{"formula": "TaTiC₂ (10-14)", "sg": "No. 166", "case": "slab: large", "xc": "DFT (r2SCAN)", "adsorption energy E_ads of H at the r2SCAN level [eV]": 0.13}
{"formula": "K6MgO4", "sg": "P63mc", "case": "start: r²SCAN", "xc": "G0W0 from r2SCAN", "smallest direct quasiparticle gap from G0W0 on top of r2SCAN [eV]": 4.00, "smallest vertical gap minus band gap by single-shot GW on r2SCAN orbitals [eV]": 0.00}
{"formula": "In2(CN2)3", "sg": "C2/m", "case": "(010) surface", "xc": "r2SCAN+rVV10", "surface energy per unit area [J/m2]": 0.70}
{"formula": "Mg2IrGa", "sg": "F-43m", "xc": "r2SCAN+rVV10", "formation energy per atom [eV/atom]": -0.33}
{"formula": "Cr₂Ge₃O₁₂", "sg": "No. 14", "xc": "hybrid DFT (HSE06)", "theoretical bandgap [eV]": 1.71}
{"formula": "Al₇CoNb₄", "sg": "No. 164", "xc": "DFT (r2SCAN)", "density [g cm⁻³]": 5.62, "E_compound − E_competing phases [meV per atom]": -6, "cohesive energy [eV/atom]": 5.10, "density of states at the Fermi energy [per eV per atom]": 0.29}
{"formula": "molybdic anhydride", "sg": "No. 148", "xc": "r2SCAN+U", "magnetization M [μB/atom]": 0.00}
{"formula": "Ni₅FeGe₃", "sg": "No. 193", "xc": "DFT (r2SCAN)", "magnetization M [μB/atom]": 0.31}
{"formula": "CdMgCa₃O₅", "sg": "No. 8", "xc": "DFT (r2SCAN)", "effective electron mass mn* in the direction of lowest mass [m_0]": 0.37, "electron effective mass in the heaviest direction [m_0]": 0.42, "energy separation to the next conduction band at the CBM [eV]": 2.71, "smallest vertical gap to the next band up among states near the conduction band edge [eV]": 2.53, "absolute CBM offset between spin channels [eV]": 0.00, "effective hole mass mh* along the direction of smallest mass [m_0]": 0.80}
{"formula": "V₂In₂O₇", "sg": "No. 227", "xc": "DFT (r2SCAN)", "remark": "the magnetic order is undecided", "maximum local magnetic moment [μ_B]": 0.80, "saturation magnetization [T]": 0.20, "energy of the lowest non-ferromagnetic order relative to the ferromagnetic state [meV per magnetic atom]": 1}
{"formula": "CaBa₂CsGe₄", "sg": "No. 59", "xc": "DFT (r2SCAN)", "magnetization M [μB/atom]": 0.00}
{"formula": "Li2Si4O9", "sg": "P21/c", "xc": "DFT (r2SCAN)", "E_compound − E_competing phases [meV per atom]": 25}